Computed values

Crystal  System  Method  Remark  Result
the reaction Mo((CH3)3CN)2Cl2* → Mo((CH3)3CN)Cl2* + (CH3)3CN* on Mo(110)  -  RPBE//rev-vdW-DF2  this method puts whole depositions too far uphill; a bond is so stretched that an adsorbate may be little more than its pieces  surface reaction energy ΔE, each adsorbate in its own cell -0.51 eV
reaction SiH₂Cl(a) → SiH₂(a) + Cl(a) on PtSi(011), Si termination, b < a < c axis convention  -  r²SCAN+rVV10//rev-vdW-DF2  not checked against measurements  surface reaction energy ΔE, each adsorbate in its own cell -0.46 eV
the reaction cyclo[CH2CH2CHCHCH]* → CpH* + H* on Si-terminated Mo3Si(110)  -  optB88-vdW//rev-vdW-DF2  not checked against measurements  surface reaction energy ΔE, each adsorbate in its own cell 0.43 eV
decomposition of chemisorbed or physisorbed CH₃NH to surface-bound CH₂NH and H on Co/Si-terminated CoSi(100)  -  r²SCAN+rVV10//rev-vdW-DF2  not checked against measurements; the slab's lower magnetic state isn't used  surface reaction energy ΔE, each adsorbate in its own cell 0.27 eV
reaction Rh(cod)* → Rh(cyclo[CH2CH2CHCHCH2CHCHCH])* + H* on Rh(211)  cod: 1,5-cyclooctadiene  optB88-vdW//rev-vdW-DF2  this method puts whole depositions too far uphill  surface reaction energy ΔE, each adsorbate in its own cell -0.11 eV
Si0.5Ge0.5(100)-(2×1), with one F on each dimer atom  etch step (*Si)2(*SiF)GeF → the surface without it + GeF2(g) (GeF2 leaving, with its neighbour's F), at a site where one Ge atom starts bonded to F at 1.74, Si at 2.40, Si at 2.41, Si at 2.46 Å, 1.22 nm² cell  rev-vdW-DF2//r²SCAN+rVV10  not checked against measurements; one random arrangement of the alloy  reaction energy with products at infinite separation, best site found 3.92 eV
amorphous Al2O3 with 7.2 OH per nm²  reaction O-H* + MoO2Cl2 → O-MoO2Cl* + HCl at a full inhibitor layer of acetylacetone (enol) (bound by Hacac + OH* → C5H7O2* + H2O; 3.6 per nm²), less one molecule per cell,, 1.11 nm² cell  HSE06-D3(BJ)//r²SCAN+rVV10  not checked against measurements; one patch of a glass that a learned potential made; the slab has a lower form  reaction energy with the products still adsorbed, referenced to the separated reactants -1.03 eV; overall reaction energy, separated reactants to separated products -0.91 eV
hydroxylated hexagonal La2O3(0001), with 10.0 OH per nm²  reaction O-H* + MoO2Cl2 → O-MoO2Cl* + HCl (first ligand exchange), 1.20 nm² cell  HSE06-D3(BJ)//r²SCAN+rVV10  not checked against measurements  reaction energy ΔE, separated reactants → separated products -1.64 eV; reaction energy from separated reactants to separated products, best site found -1.82 eV; reaction energy from separated reactants to adsorbed products, before desorption -2.01 eV; E_des (product) 0.37 eV
surface reaction Al(C₂H₅)F₂_ads → AlF₂_ads + C₂H₅_ads at the Al/Co-terminated (110) surface of CoAl  -  r²SCAN+rVV10//rev-vdW-DF2  this method puts whole depositions too far uphill; the slab's lower magnetic state isn't used  surface reaction energy ΔE, each adsorbate in its own cell -0.38 eV
Cu2O(100) with 5.6 bridging OH per nm² (a model of copper's native oxide)  reaction O-H* + HfI4 → O-HfI3* + HI, 1.43 nm² cell  optB88-vdW//r²SCAN+rVV10  not checked against measurements  reaction energy with the products still adsorbed, referenced to the separated reactants -0.94 eV; overall reaction energy, separated reactants to separated products -0.78 eV; reaction energy including product desorption, relative to the separated reactants, with the surface annealed -1.01 eV; byproduct desorption energy, E_des 0.16 eV
clean TiN(100)  reaction HfCp(OMe)3 → Hf(C5H5)(OMe)2* + OMe* (HfCp(OMe)3 = (cyclopentadienyl)trimethoxohafnium), slab cell with a surface area of 1.16 nm²  rev-vdW-DF2//r²SCAN+rVV10  not checked against measurements  reaction energy with the products still adsorbed, referenced to the separated reactants -2.21 eV
SiOCH model surface of methylated a-SiO₂ (2.8 Si-CH₃/nm², 1.4 OH/nm²)  reaction O-H* + Hf(MeCp)2Me2 → O-Hf(MeCp)2Me* + CH4 (Hf(MeCp)2Me2 = dimethylbis(methylcyclopentadienyl)hafnium), slab cell with a surface area of 1.45 nm²  HSE06-D3(BJ)//r²SCAN+rVV10  not checked against measurements; one patch of a glass that a learned potential made; the slab may have a lower form  reaction energy with the products still adsorbed, referenced to the separated reactants -2.90 eV; overall reaction energy, separated reactants to separated products -2.73 eV; byproduct desorption energy, E_des 0.17 eV
amorphous TiO₂ with 4.1 OH/nm²  reaction [C5H7O2]* + HfCl4 → Cl* + [C5H7O2]HfCl3* at a full inhibitor layer of acetylacetone (enol) (bound by Hacac + OH* → C5H7O2* + H2O; 2.0 per nm²), less one molecule per cell,, slab cell with a surface area of 1.46 nm²  HSE06-D3(BJ)//r²SCAN+rVV10  not checked against measurements; one patch of a glass that a learned potential made  reaction energy with the products still adsorbed, referenced to the separated reactants -1.46 eV
bare W(110)  reaction C5H13O2Si* → C3H7* + C2H6O2Si* at a full inhibitor layer of trimethoxy(propyl)silane (bound by Si(nPr)(OMe)3 → SiC5H13O2* + CH2O* + ½ H2; 2.0 per nm²), 1.48 nm² cell  RPBE//r²SCAN+rVV10  r2SCAN+rVV10 missed its lab check on layers' densities and losses; the products may lie far above their lowest places  ΔEr (products adsorbed on the surface) 1.14 eV
decomposition of chemisorbed or physisorbed RhF₅ to surface-bound RhF₄ and F on Al/Rh-terminated RhAl(110)  -  RPBE//rev-vdW-DF2  this method puts whole depositions too far uphill  surface reaction energy ΔE, each adsorbate in its own cell -1.50 eV
Ge(001)-(2×1):H surface, apart from the reacting sites  reaction GeH4(g) → GeH3* + H* (dissociative adsorption; GeH3 goes to the Ge atom and H to the Sn atom) at the two atoms of one dimer (bare Ge and bare Sn), lateral cell area of 2.56 nm²  RPBE//r²SCAN+rVV10  not checked against measurements; other bonds change too; the product isn't quite the equation's  E_rxn (product vs. separated reactants) 0.58 eV
amorphous Si₃N₄ surface with 4.3 NH₂ nm⁻² and 4.3 NH nm⁻²  reaction N-H* + MoCp2H2 → N-MoH(C5H5)2* + H2 (MoCp2H2 = bis(cyclopentadienyl)dihydridomolybdenum), slab cell with a surface area of 1.16 nm²  r²SCAN+rVV10  not checked against measurements; its edge-sharing tetrahedra may be unusually reactive; one patch of a glass that a learned potential made; the slab has a lower form  reaction energy with the products still adsorbed, referenced to the separated reactants 0.03 eV; overall reaction energy, separated reactants to separated products 0.14 eV; reaction energy including product desorption, relative to the separated reactants, with the surface annealed -0.03 eV; byproduct desorption energy, E_des 0.11 eV
the reaction Ru(PhEt)(chd)* → Ru(cyclo[CH2CHCHCHCHCH])(PhEt)* + H* on Ru(10-15)  PhEt: ethylbenzene, chd: 1,3-cyclohexadiene  r²SCAN+rVV10//rev-vdW-DF2  this method puts whole depositions too far uphill; a bond is so stretched that an adsorbate may be little more than its pieces  surface reaction energy ΔE, each adsorbate in its own cell -0.52 eV
the reaction SiBr* → Br* + Si* on Si-terminated C49-TiSi2(021) (axes a < c < b)  -  RPBE//rev-vdW-DF2  not checked against measurements  surface reaction energy ΔE, each adsorbate in its own cell 0.01 eV
reaction cyclo[CH2CH2CHCHCH]* → CpH* + H* on Si-terminated hexagonal MoSi2(10-11)  -  optB88-vdW//rev-vdW-DF2  not checked against measurements  surface reaction energy ΔE, each adsorbate in its own cell -0.05 eV
RuAl(110) with 1.0 Cl per nm² on the terrace  etch step *AlCl + *Cl → AlCl2(g) (the Al is an adatom, and takes Cl from the terrace), A = 1.00 nm² per surface cell  rev-vdW-DF2//r²SCAN+rVV10  not checked against measurements; its electronic state is in doubt; r2SCAN+rVV10's magnetism here may be an artefact; the open-shell product is less sure  net reaction energy after product desorption 3.68 eV; reaction energy of the product desorption step 3.41 eV
CH₃OH* → CH₃O* + H* on the Si-terminated NbSi₂(101̄2) surface  -  optB88-vdW//rev-vdW-DF2  not checked against measurements  surface reaction energy ΔE, each adsorbate in its own cell -1.32 eV
Ti(0001) whose terrace holds 0.8 Cl atoms per nm²  etch step *Ti + *Cl → TiCl(g) (the Ti is an adatom, and takes Cl from the terrace), A = 1.19 nm² per surface cell  rev-vdW-DF2//r²SCAN+rVV10  not checked against measurements; its electronic state is in doubt; r2SCAN+rVV10's magnetism here may be an artefact  reaction energy excluding product desorption 0.08 eV
decomposition of adsorbed Ta(CH₃CH(CH₂)CH₃)F₄ to adsorbed Ta(CH₃C(CH₂)CH₃)F₄ and an adsorbed hydrogen atom on the aluminum-terminated (110) surface of Al₃Ta  -  RPBE//rev-vdW-DF2  this method puts whole depositions too far uphill  surface reaction energy ΔE, each adsorbate in its own cell 0.50 eV